[r²SCAN] Ti4TaC5 (space group I4/m): formation energy = -1.04 eV atom⁻¹
[LDA] Ti6C5, (110) slab, ~9 Å thick: electronic density of states near the Fermi level (within about 0.2 eV) = 0.422 states/eV per atom
[MACE-MPA-0 (machine-learned potential)] Al12Ga3Zn (space group P4/mmm), neutral Al vacancy (site 2 of 5), 32-atom supercell, referenced to the pure elements: E_f = 0.37 eV
[HSE03] NiPt2Ru3 (space group Cm), (010) surface, 4.1 Å slab (remark: doubtful: it includes the strain energy of another functional's geometry): surface energy γ = 2.22 J/m^2